DFT results

At the DD-RSH-CAM level, Ag4TeS7 (space group P1) (+3.6% biaxial strain in the (001) plane) shows a calculated direct gap E$_{g}$,dir of 2.741 eV.
According to rVV10, Zr2SnPtSe8 (space group P3m1) (+1% biaxial strain in the (0001) plane) has a V/N of 26 Å³ per atom.
According to r2SCAN+rVV10+SOC, triclinic GaB$_{4}$AsP$_{3}$Sb (space group P1) has an enthalpy of mixing ΔH$_{mix}$ from the I$\bar{4}$ end members GaB$_{4}$P$_{4}$Sb and GaB$_{4}$As$_{4}$Sb of 1.782 meV/atom.
At the DFT (r2SCAN) level, trigonal BaMg$_{5}$P$_{4}$ (space group P$\bar{3}$m1) shows a density ρ of 2.864 g/cm3, an average nearest-neighbor distance ⟨d$_{NN}$⟩ of 2.673 angstrom, an a of 4.255 angstrom, a length of lattice vector c of 14.15 angstrom and a ⟨d⟩ from the Ba site to its 6 NNs of 3.264 angstrom.
At the DFT (r2SCAN) level, RbY2InS4 (space group P-6m2) (-2% biaxial strain in the (11-20) plane) shows a V/N of 26 Å³ per atom.
According to rVV10, TcNiPdSe6 (space group P312) has an E$_{f}$ of -0.2 eV per atom.
At the DFT (PBEsol) level, rhombohedral Li$_{3}$TaSSe$_{3}$ (space group R3m) shows a n$_{avg}$ (long-wavelength limit, mean over directions) of 1.836 and a n$_{e}$ − n$_{o}$ of -0.031.
At the DFT (PBEsol) level, trigonal Ca$_{3}$STe$_{2}$ (space group P$\bar{3}$m1) shows an E$_{f}$ of -1.8 eV per atom.
According to DFT (r2SCAN), Sr4As (space group Pm-3m) has an isotropically averaged Drude plasma energy of 1.922 eV and a ρ$_{0λ}$ averaged over transport directions of 26.58 10⁻¹⁶ Ω m².
According to DFT (PBEsol), tetragonal Cs$_{4}$Na$_{3}$LiSe$_{4}$ (space group I$\bar{4}$2m) has a V/N of 31 Å³ per atom.
According to DFT (r2SCAN), monoclinic SrMg$_{3}$SnN$_{4}$ (space group Cm) (+1.5% biaxial strain parallel to (001)) (remark: without LO-TO splitting) has a highest optical phonon frequency at Γ of 713 cm^-1.
According to r2SCAN+D3(BJ), rhombohedral MgAl$_{2}$Se$_{4}$ (space group R$\bar{3}$m) has a density ρ of 3.937 g/cm3, an average nearest-neighbor distance ⟨d$_{NN}$⟩ of 2.386 angstrom, an a of 3.864 angstrom, a length of lattice vector c of 38.57 angstrom and a shortest distance between aluminum and a neighbouring atom of 2.281 angstrom.
According to r2SCAN+D3(BJ), triclinic K$_{3}$RbSnGeAs$_{4}$ (space group P1) (remark: doubtful: it includes the strain energy of another functional's geometry) has an E$_{f}$ of -0.5 eV per atom.
At the hybrid DFT (HSE06) level, tetragonal Sr$_{2}$Zn$_{2}$OSe$_{2}$F$_{2}$ (space group I4/mmm) (using the Ba$_{2}$Zn$_{2}$OSe$_{2}$F$_{2}$ cell parameters) shows a calculated bandgap energy of 3.2 eV.
At the DFT (r2SCAN) level, hexagonal YAlGa (space group P$\bar{6}$m2) (using the YAlSi cell parameters) (remark: doubtful) shows a product of resistivity and electron mean free path along the c direction of 19.11 10⁻¹⁶ Ω m².
According to hybrid DFT (HSE06), Ba2MnO2Cl2 (space group I4/mmm) (on the lattice of Sr2MnO2Cl2) has a largest local magnetic moment (spin contribution) of 4.271 μ_B.